At the r²SCAN+rVV10 level, a 5-atom Ir cluster on the bare IrO2(110) surface (minimum-energy piled-up or vertical arrangement) (remark: the thin slab distorts) shows a minimum intra-cluster Ir-Ir bond length of 2.43 Å, a minimum distance to surface O atoms of 1.99 Å, a cluster charge by Bader (QTAIM) partitioning of 1.58 e, a total Hirshfeld spin moment of the cluster of 1.9 μ_B and an adhesion energy of the cluster to the support, without cluster relaxation energy (positive = attractive) of 12.87 eV.
According to PBEsol, a 5-atom Ir cluster on Rh(111) (lowest heaped or upright form) has a minimum intra-cluster Ir-Ir bond length of 2.50 Å, a minimum distance to surface Rh atoms of 2.49 Å, a cluster charge by Bader (QTAIM) partitioning of -0.09 e, a total Hirshfeld spin moment of the cluster of 0.0 μ_B and an adhesion energy of the cluster to the support, without cluster relaxation energy (positive = attractive) of 13.25 eV.
At the r²SCAN+rVV10 level, a 6-atom Ir cluster on α-cristobalite SiO2(101) with 2.4 OSiMe3 and 2.4 OH per nm² (lowest flat-lying form) (remark: may include a change of the surface itself; an atom lies within the surface; the program warned about an electronic state; the flat form isn't level) shows a minimum intra-cluster Ir-Ir bond length of 2.33 Å, a minimum distance to surface H atoms of 1.94 Å, a cluster charge by Bader (QTAIM) partitioning of -0.04 e, a total Hirshfeld spin moment of the cluster of 0.0 μ_B and an adhesion energy of the cluster to the support, without cluster relaxation energy (positive = attractive) of 2.68 eV.
According to r²SCAN+rVV10, a 4-atom Ir cluster on the bare TiN(100) surface (minimum-energy piled-up or vertical arrangement) has a minimum intra-cluster Ir-Ir bond length of 2.46 Å, a minimum distance to surface N atoms of 1.94 Å, a cluster charge by Bader (QTAIM) partitioning of -1.62 e, a total Hirshfeld spin moment of the cluster of 0.0 μ_B and an adhesion energy of the cluster to the support, without cluster relaxation energy (positive = attractive) of 11.59 eV.